{"compound": "amorphous Ga-Zn-O with Ga:Zn = 5:1", "system": "Ga atom (neighbours O at 1.84, 1.84, 1.86 and 1.92 Å; nearest metal Ga at 3.03 Å; 3.19 Å from the defect) at an O vacancy (charge +1; the missing O was bonded to 2 Ga and 1 Zn; nearest metals Ga at 1.8 Å, Ga at 2.1 Å, Zn at 2.4 Å, Ga at 2.8 Å and Ga at 3.2 Å)", "method": "LAK on r2SCAN geometries", "remark": "not checked against measurements; a learned potential made the glass; the isotropic part lacks core polarization; this form is never the stable one in HSE06", "isotropic ⁶⁹Ga hyperfine coupling [MHz]": 78.2, "principal ⁶⁹Ga hyperfine value (smallest in size) [MHz]": 77.5, "principal ⁶⁹Ga hyperfine value (middle in size) [MHz]": 78.3, "principal ⁶⁹Ga hyperfine value (largest in size) [MHz]": 78.8}
{"compound": "amorphous Ga2O3", "system": "Ga atom (neighbours O at 1.86, 1.88, 1.88 and 1.90 Å; nearest metal Ga at 2.89 Å; 4.12 Å from the defect) at an O vacancy holding one H (charge 0; as H on metal; the missing O was bonded to 2 Ga; nearest metals Ga at 1.2 Å, Ga at 2.2 Å, Ga at 3.2 Å, Ga at 3.5 Å and Ga at 3.5 Å)", "method": "LAK on r2SCAN geometries", "remark": "not checked against measurements; a learned potential made the glass; the isotropic part lacks core polarization; this form is never the stable one in HSE06", "isotropic ⁶⁹Ga hyperfine coupling [MHz]": 89.0, "principal ⁶⁹Ga hyperfine value (smallest in size) [MHz]": 86.0, "principal ⁶⁹Ga hyperfine value (middle in size) [MHz]": 86.0, "principal ⁶⁹Ga hyperfine value (largest in size) [MHz]": 95.0}
{"compound": "low-density a-InGaZnO4 (ρ = 5.24 g/cm³)", "system": "Ga atom (neighbours O at 1.84, 1.85, 1.89 and 1.97 Å; nearest metal In at 3.06 Å; 1.76 Å from the defect) at an O vacancy (charge +1; the missing O was bonded to 2 Ga and 1 Zn; nearest metals Ga at 1.8 Å, Ga at 1.8 Å, Zn at 2.2 Å, Ga at 3.2 Å and In at 3.4 Å)", "method": "LAK on r2SCAN geometries", "remark": "not checked against measurements; a learned potential made the glass; the isotropic part lacks core polarization; this form is never the stable one in HSE06", "isotropic ⁶⁹Ga hyperfine coupling [MHz]": 308, "principal ⁶⁹Ga hyperfine value (smallest in size) [MHz]": 285, "principal ⁶⁹Ga hyperfine value (middle in size) [MHz]": 287, "principal ⁶⁹Ga hyperfine value (largest in size) [MHz]": 352}
{"compound": "amorphous multicomponent oxide with In, Ga and Zn cations in a mole ratio of 1:3:2", "system": "Ga atom (neighbours O at 1.87, 1.88 and 1.89 Å; nearest metal Zn at 2.90 Å; 1.75 Å from the defect) with the most spin in its sphere at an O vacancy (charge +1; the missing O was bonded to 2 Ga and 2 Zn; nearest metals Zn at 1.6 Å, Ga at 1.8 Å, Ga at 2.3 Å, Zn at 2.4 Å and Ga at 3.4 Å)", "method": "LAK on r2SCAN geometries", "remark": "not checked against measurements; a learned potential made the glass; the isotropic part lacks core polarization; this form is never the stable one in HSE06", "isotropic ⁶⁹Ga hyperfine coupling [MHz]": 2331, "principal ⁶⁹Ga hyperfine value (smallest in size) [MHz]": 2260, "principal ⁶⁹Ga hyperfine value (middle in size) [MHz]": 2264, "principal ⁶⁹Ga hyperfine value (largest in size) [MHz]": 2471}
{"compound": "amorphous multicomponent oxide with In, Ga and Zn cations in a mole ratio of 1:4:1", "system": "Ga atom (neighbours O at 1.81, 1.88, 1.88 and 1.91 Å; nearest metal Ga at 3.08 Å; 4.9 Å from the defect) at an O vacancy (charge +1; the missing O was bonded to 3 Ga; nearest metals Ga at 1.7 Å, Ga at 1.9 Å, Ga at 2.6 Å, Zn at 3.4 Å and Ga at 3.4 Å)", "method": "LAK on r2SCAN geometries", "remark": "not checked against measurements; a learned potential made the glass; the isotropic part lacks core polarization; this form is never the stable one in HSE06", "isotropic ⁶⁹Ga hyperfine coupling [MHz]": 21.0, "principal ⁶⁹Ga hyperfine value (smallest in size) [MHz]": 19.6, "principal ⁶⁹Ga hyperfine value (middle in size) [MHz]": 19.9, "principal ⁶⁹Ga hyperfine value (largest in size) [MHz]": 23.6}
{"compound": "amorphous In-Ga-Zn oxide (In:Ga:Zn = 1:3:6)", "system": "Ga atom (neighbours O at 1.81, 1.85, 1.90 and 1.92 Å; nearest metal In at 2.91 Å; 2.73 Å from the defect) at interstitial H (charge 0; as H on metal; nearest metals Zn at 1.8 Å, Zn at 2.4 Å, Ga at 2.7 Å, Ga at 2.8 Å and In at 3.3 Å)", "method": "r2SCAN meta-GGA", "remark": "a learned potential made the glass; the structure isn't a minimum in HSE06; this method's Ga and In couplings were 30 to 70% too small in two measured radicals; the isotropic part lacks core polarization; this form is never the stable one in HSE06", "isotropic ⁶⁹Ga hyperfine coupling [MHz]": -22.1, "principal ⁶⁹Ga hyperfine value (smallest in size) [MHz]": -21.6, "principal ⁶⁹Ga hyperfine value (middle in size) [MHz]": -22.0, "principal ⁶⁹Ga hyperfine value (largest in size) [MHz]": -22.6}
{"compound": "amorphous multicomponent oxide with In, Ga and Zn cations in a mole ratio of 5:1:6", "system": "Ga atom (neighbours O at 1.78, 1.84, 1.84 and 1.90 Å; nearest metal Zn at 2.82 Å; 3.33 Å from the defect) at interstitial H (charge 0; as H on metal; nearest metals Zn at 1.7 Å, Zn at 1.7 Å, In at 3.0 Å, Ga at 3.3 Å and Zn at 3.7 Å)", "method": "LAK on r2SCAN geometries", "remark": "a learned potential made the glass; the structure isn't a minimum in HSE06; the isotropic part lacks core polarization; this form is never the stable one in HSE06", "isotropic ⁶⁹Ga hyperfine coupling [MHz]": -22.3, "principal ⁶⁹Ga hyperfine value (smallest in size) [MHz]": -21.6, "principal ⁶⁹Ga hyperfine value (middle in size) [MHz]": -22.1, "principal ⁶⁹Ga hyperfine value (largest in size) [MHz]": -23.0}
{"compound": "amorphous multicomponent oxide with In, Ga and Zn cations in a mole ratio of 2:1:1", "system": "Ga atom (neighbours O at 1.84, 1.86 and 1.92 Å; nearest metal In at 3.00 Å; 1.65 Å from the defect) with the most spin in its sphere at an O vacancy (charge +1; the missing O was bonded to 1 In, 1 Ga and 1 Zn; nearest metals Ga at 1.6 Å, In at 2.3 Å, Zn at 2.6 Å, Ga at 3.4 Å and Zn at 3.5 Å)", "method": "LAK on r2SCAN geometries", "remark": "not checked against measurements; a learned potential made the glass; the isotropic part lacks core polarization; this form is never the stable one in HSE06", "isotropic ⁶⁹Ga hyperfine coupling [MHz]": 1918, "principal ⁶⁹Ga hyperfine value (smallest in size) [MHz]": 1842, "principal ⁶⁹Ga hyperfine value (middle in size) [MHz]": 1843, "principal ⁶⁹Ga hyperfine value (largest in size) [MHz]": 2069}
{"compound": "amorphous Ga-Zn-O with Ga:Zn = 1:1", "system": "Ga atom (neighbours O at 1.83, 1.91 and 2.01 Å; nearest metal Ga at 2.72 Å; 1.63 Å from the defect) with the most spin in its sphere at an O vacancy (charge +1; the missing O was bonded to 2 Ga and 1 Zn; nearest metals Ga at 1.6 Å, Ga at 1.8 Å, Zn at 2.5 Å, Ga at 3.0 Å and Zn at 3.3 Å)", "method": "HSE06 on r2SCAN geometries", "remark": "not checked against measurements; a learned potential made the glass; this method's Ga and In couplings were 30 to 70% too small in two measured radicals; the isotropic part lacks core polarization; this form is never the stable one in HSE06", "isotropic ⁶⁹Ga hyperfine coupling [MHz]": 2191, "principal ⁶⁹Ga hyperfine value (smallest in size) [MHz]": 2127, "principal ⁶⁹Ga hyperfine value (middle in size) [MHz]": 2129, "principal ⁶⁹Ga hyperfine value (largest in size) [MHz]": 2317}
{"compound": "amorphous multicomponent oxide with In, Ga and Zn cations in a mole ratio of 1:2:1", "system": "Ga atom (neighbours O at 1.94, 1.96, 2.00, 2.03, 2.07 and 2.12 Å; nearest metal Zn at 2.99 Å; 3.47 Å from the defect) at interstitial H (charge 0; as H on metal; nearest metals Zn at 1.7 Å, Zn at 2.6 Å, Ga at 2.9 Å, Ga at 3.2 Å and Zn at 3.3 Å)", "method": "LAK on r2SCAN geometries", "remark": "a learned potential made the glass; the structure isn't a minimum in HSE06; the isotropic part lacks core polarization; this form is never the stable one in HSE06", "isotropic ⁶⁹Ga hyperfine coupling [MHz]": -37.4, "principal ⁶⁹Ga hyperfine value (smallest in size) [MHz]": -35.5, "principal ⁶⁹Ga hyperfine value (middle in size) [MHz]": -38.3, "principal ⁶⁹Ga hyperfine value (largest in size) [MHz]": -38.5}
{"compound": "amorphous Ga-Zn-O with Ga:Zn = 1:5", "system": "Ga atom (neighbours O at 1.84, 1.85 and 1.85 Å; nearest metal Zn at 3.13 Å; 1.65 Å from the defect) with the most spin in its sphere at an O vacancy (charge +1; the missing O was bonded to 2 Ga and 1 Zn; nearest metals Ga at 1.6 Å, Ga at 1.9 Å, Zn at 2.2 Å, Zn at 3.0 Å and Zn at 3.4 Å)", "method": "r2SCAN meta-GGA", "remark": "not checked against measurements; a learned potential made the glass; the structure isn't a minimum in HSE06; this method's Ga and In couplings were 30 to 70% too small in two measured radicals; the isotropic part lacks core polarization; this form is never the stable one in HSE06", "isotropic ⁶⁹Ga hyperfine coupling [MHz]": 1053, "principal ⁶⁹Ga hyperfine value (smallest in size) [MHz]": 992, "principal ⁶⁹Ga hyperfine value (middle in size) [MHz]": 996, "principal ⁶⁹Ga hyperfine value (largest in size) [MHz]": 1172}
{"compound": "amorphous In-Ga oxide (In:Ga = 1:5)", "system": "Ga atom (neighbours O at 1.86, 1.89 and 1.89 Å; nearest metal Ga at 2.80 Å; 1.6 Å from the defect) with the most spin in its sphere at an O vacancy (charge +1; the missing O was bonded to 3 Ga; nearest metals Ga at 1.6 Å, Ga at 1.8 Å, Ga at 2.1 Å, Ga at 3.2 Å and Ga at 3.9 Å)", "method": "r2SCAN meta-GGA", "remark": "not checked against measurements; a learned potential made the glass; this method's Ga and In couplings were 30 to 70% too small in two measured radicals; the isotropic part lacks core polarization; this form is never the stable one in HSE06", "isotropic ⁶⁹Ga hyperfine coupling [MHz]": 1555, "principal ⁶⁹Ga hyperfine value (smallest in size) [MHz]": 1487, "principal ⁶⁹Ga hyperfine value (middle in size) [MHz]": 1493, "principal ⁶⁹Ga hyperfine value (largest in size) [MHz]": 1684}
{"compound": "amorphous Ga-Zn-O with Ga:Zn = 2:1", "system": "Ga atom (neighbours O at 1.81, 1.87 and 1.93 Å; nearest metal Zn at 3.01 Å; 1.92 Å from the defect) with the most spin in its sphere at an O vacancy (charge +1; the missing O was bonded to 2 Ga and 1 Zn; nearest metals Zn at 1.9 Å, Ga at 1.9 Å, Ga at 2.5 Å, Ga at 3.1 Å and Ga at 3.2 Å)", "method": "r2SCAN meta-GGA", "remark": "not checked against measurements; a learned potential made the glass; this method's Ga and In couplings were 30 to 70% too small in two measured radicals; the isotropic part lacks core polarization; this form is never the stable one in HSE06", "isotropic ⁶⁹Ga hyperfine coupling [MHz]": 1790, "principal ⁶⁹Ga hyperfine value (smallest in size) [MHz]": 1726, "principal ⁶⁹Ga hyperfine value (middle in size) [MHz]": 1729, "principal ⁶⁹Ga hyperfine value (largest in size) [MHz]": 1915}